Computed values

When the reaction [C4H11O3Si]* + Mo(CO)6 → [C4H11O3Si]Mo(CO)5* + CO at a full inhibitor layer of butyltrihydroxysilane (bound by Si(nBu)(OH)3 → SiC4H11O3* + ½ H2; 5.6 per nm²), less one molecule per cell, on TiN(100) (clean surface) (1.78 nm² cell) is calculated with r²SCAN+rVV10 (remark: not checked against measurements; a higher saddle may lie on the way; a structure isn't fully relaxed; from a constrained structure, not a true saddle; its electronic state is in doubt), the activation barrier from the adsorbed state is 2.82 eV.
We ran optB88-vdW//r²SCAN+rVV10 on the reaction Ru(C5H5)(CO)2* + H2 → RuH(CO)2* + CpH on β-Si3N4(0001) with 6.0 OH and 6.0 NH per nm², carrying the product of O-H* + RuCpEt(CO)2 → O-Ru(C5H5)(CO)2* + C2H6 (1.50 nm² cell) (remark: not checked against measurements; a lower path may exist; the slab has a lower form) and found that its activation barrier from the adsorbed state is 2.00 eV and its TS energy relative to separated reactants is 1.90 eV.